Calculated properties

1. Ni2Si (space group Pnma), dissolved Bi, rich limits set by the pure elements or spontaneous vacancies, ignoring other compounds: optB86b-vdW on r2SCAN geometries (remark: the same calculation in r2SCAN missed its lab check; this route is in doubt) equilibrium E$_a$ for Ni-vacancy-assisted diffusion from the ground-state site, Ni-rich 5.30 eV, activation energy for Ni-vacancy-mediated diffusion at equilibrium under Si-rich conditions, referenced to the most stable site 2.08 eV
2. nickel monoaluminide (NiAl) (space group Pm$\bar{3}$m), Ca impurity, Δμ$_i$ ≤ 0 and vacancy E$_f$ ≥ 0 as the only bounds on the rich limits, no limits from other compounds: optB86b-vdW on r2SCAN geometries (remark: the same calculation in r2SCAN missed its lab check; may not be converged with the cell's size; this route is in doubt) equilibrium E$_a$ for Ni-vacancy-assisted diffusion from the ground-state site, Ni-rich 6.05 eV, activation energy for Ni-vacancy-mediated diffusion at equilibrium under Al-rich conditions, referenced to the most stable site 2.86 eV